A (10-10) surface slab of CuMg5 (~9 Å slab cut parallel to {11-20} of the hexagonal parent structure, with Zn occupying the outermost Mg sites) was studied in DFT (PBEsol), where its vacuum work function equals 4.14 eV.
tetragonal AuLi2Sn2(0 0 1) surface (space group I41/amd, No. 141) (9.8 Å slab) was studied in PBEsol+D3, where its vacuum work function equals 3.84 eV.
Within r2SCAN meta-GGA, the (10-10) surface of MgZrSb2 (space group P-3m1) (10.6 Å film) is found to have a vacuum work function of 4.78 eV.
Within r2SCAN+SOC, a neutral molybdenum antisite on the sulfur site (next to 2 Mo and 1 Ti) in a sheet of MoReS6Ti (supercell size: 27 atoms) (remark: doubtful) is found to have a vacuum work function of 5.03 eV.
orthorhombic InPd2(1 0 0) surface (space group Pnma, No. 62) (11.3 Å slab) was studied in WC, where its vacuum work function equals 4.29 eV.
Within r2SCAN meta-GGA, tetragonal Mg4Sr(1 1 0) surface (space group I4/m, No. 87) (20.3 Å slab) is found to have a vacuum work function of 3.77 eV.
pyrite lithium superoxide(0 0 1) surface (4.8 Å slab) was studied in rev-vdW-DF2, where its vacuum work function equals 5.58 eV.
Within HSEsol, the (001) surface of Ca3InGa (space group Cmcm) (10.5 Å film) is found to have a vacuum work function of 3.16 eV.
A (110) film of Ti2NbRu3 (about 9 Å thick ({110} on the underlying cubic axes), with Al for the outermost Ru) was studied in r2SCAN meta-GGA, where its vacuum work function equals 4.50 eV.
The (001) surface of K3WS4 (space group I-43m) (19.0 Å film) was studied in HSE06 hybrid DFT, where its vacuum work function equals 3.09 eV.
A (100) film of LuFe4Ge2 (about 10 Å thick, with Sn for the outermost Ge) was studied in r2SCAN meta-GGA (remark: doubtful), where its vacuum work function equals 4.53 eV.
Within r2SCAN+SOC, tetragonal AuCuZr(1 0 0) surface (space group I4mm, No. 107) (6.8 Å slab) is found to have a vacuum work function of 3.79 eV.